Simulation summary

Compound	Symmetry	Theory	Remark	Electron band mass [mₑ]
BaCa2Bi2	P-3m1, No. 164	PBEsol	-	0.48
Cs2PtI2Br2	Pmm2, No. 25	PBEsol	-	0.72
Na2CdSnSe2S2	C2, No. 5	PBEsol	-	0.25
Hf2NbV5S12	P1	r2SCAN-L	doubtful	1.49